r²SCAN run on La2PtSi2Ge in Pmm2 finished: mean distance from Si to its 3 nearest neighbours = 2.435 Å